Simulation summary

r2SCAN meta-GGA predicts that YAgSi in P6<sub>3</sub>mc has a bulk resistivity × MFP, c direction of 179.2 10⁻¹⁶ Ω m².
DFT (PBEsol) gives InGa3N4 in P-43m (+1% uniaxial strain along [110]) a V/N of 12.4 Å3/atom.
HSE06 hybrid DFT predicts that GaAlS<sub>2</sub>Se in Cm has a calculated band-gap energy of 2.94 eV.
SG4 gives Rb2AuCl in R-3m a calculated min. direct gap of 3.037 eV.
PET-MAD-S 1.6 (machine-learned potential) gives NbTi<sub>2</sub>MoB<sub>4</sub> in Amm2 a V/N of 10.7 Å3/atom.
SevenNet-0 (machine-learned potential) gives stannite-type CuMn2InSe4 in I-42m a V/N of 25.6 Å3/atom.
DFT (PBEsol) gives CaGa2B2O7 in R32 (at 2 GPa) (remark: without LO-TO splitting) a top zone-centre optical mode of 1271 1/cm.
evGW0@r²SCAN gives Cs<sub>2</sub>H<sub>2</sub>FI<sub>3</sub> in Fmm2 a calculated min. direct gap of 6.105 eV.
LDA (VWN) predicts that MnS2 in P-3m1 has a magnetic moment per atom of 0.94 μB/atom.
r²SCAN+rVV10 gives KAgZrF<sub>6</sub> in P312 (at p = 5 GPa) a V/N of 15.3 Å3/atom.
HSE06 hybrid DFT gives Cr3Si-type Nb<sub>3</sub>Pt (remark: doubtful: it includes the strain energy of another functional's geometry) a heat of formation of -0.51 eV/atom.
HISS+SOC predicts that ScZr<sub>4</sub>TaSi<sub>4</sub> in P4/m has an average DOS within approximately ±0.2 eV of the Fermi level of 0.485 states/eV per atom.